Simulation summary

## Au₂MgF₁₂ in C2/c, no. 15
DFT-r2SCAN results
modulus of the gold nuclear quadrupole coupling e²Qq/h: 40.0 MHz
highest nuclear quadrupole resonance frequency of gold: 20.3 MHz

## AlIrCl6 in C2
r2SCAN+rVV10 results
modulus of the iridium nuclear quadrupole coupling e²Qq/h: 6.75 MHz
highest nuclear quadrupole resonance frequency of iridium: 3.72 MHz

## IrSrNa₂O₄ in I4̄m2, no. 119
DFT-r2SCAN results
modulus of the iridium nuclear quadrupole coupling e²Qq/h: 1111 MHz
highest nuclear quadrupole resonance frequency of iridium: 556 MHz
electric field gradient asymmetry η at the oxygen nucleus: 0.13

## HgCeCsBr₆ in P312, no. 149
r2SCAN+rVV10 results
modulus of the mercury nuclear quadrupole coupling e²Qq/h: 24.3 MHz
highest nuclear quadrupole resonance frequency of mercury: 12.2 MHz